DFT results

According to r2SCAN+U+rVV10, Mg4NiO4(OH)2 (space group P-3m1) has an electrons per atom (filled shells, Ni 3d) of 8.2, a band centre from the valence band top (filled shells, Ni 3d) of -2.57 eV, an electrons per atom (filled shells, O 2p) of 5.4, a band centre from the valence band top (filled shells, O 2p) of -2.88 eV, an electrons per atom (filled shells, H 1s) of 0.3 and a band centre from the valence band top (filled shells, H 1s) of -6.94 eV.